First-principles data

Task: estimate the r²SCAN+rVV10 result for KCu2Te2 in I4/mmm.
Answer: enthalpy of formation -0.49 eV atom⁻¹

Task: estimate the r²SCAN result for RbTi3Bi3Te in R-3m.
Answer: enthalpy of formation -0.47 eV atom⁻¹

Task: estimate the r²SCAN+rVV10 result for CrSrF$_8$ in P2/m, no. 10.
Answer: enthalpy of formation -2.69 eV atom⁻¹

Q: What does r²SCAN+rVV10 give for O1-NiO$_2$ in P$\bar{3}$m1, no. 164?
A: The enthalpy of formation is -0.93 eV atom⁻¹.

Task: estimate the r²SCAN result for VZrSb in P$\bar{3}$m1, no. 164.
Answer: enthalpy of formation -0.43 eV atom⁻¹

Task: estimate the r²SCAN result for MoPbO$_4$ in Pmn2$_1$, no. 31.
Answer: enthalpy of formation -1.91 eV atom⁻¹
Measurements on MoPbO4 (wulfenite, I41/a) find a formation enthalpy of -1051.9 kJ/mol (298.15 K).

Q: What does HSE give for Ca$_3$SiH$_2$ in Cmcm, no. 63?
A: The enthalpy of formation is -0.52 eV atom⁻¹.

Q: What does r²SCAN give for BSeS in Aea2, no. 41?
A: The enthalpy of formation is -0.10 eV atom⁻¹.